* HfCuSi2 (hafnium copper silicide) (P4/nmm, tetragonal): DFT-r2SCAN volume per atom 15.1 Å³ per atom
* C14 Laves phase ZrRu2: DFT-r2SCAN E_form -0.40 eV/atom
* NaTmO2 (sodium thulium oxide) (R-3m, rhombohedral): DFT-HSE06 (remark: 4f levels left out) computed minimum direct band gap 6.09 eV
* MoBe22 intermetallic (Fd-3m, cubic), compare: mixture: DFT (LDA) LDA equilibrium volume 8.03 Å³ per atom, LDA formation energy -0.042 eV/atom
* Tl2NiPdF6 (thallium nickel palladium fluoride) (P4/mmm, tetragonal): r²SCAN+U magnetic moment per atom 0.00 μB/atom
* Fe2BeGe2 (iron beryllium germanide) (Pnma, orthorhombic): DFT-r2SCAN E_form 0.04 eV/atom
* TlAuTe (thallium gold telluride) (P213, cubic): r²SCAN+rVV10 density 9.80 g/cm³, decomposition energy (negative if stable) 59 meV per atom, cohesive energy per atom 3.04 eV/atom
* Ba4Cd3O4S3 (R3m, rhombohedral): DFT-r2SCAN O p character of the valence band edge 80 %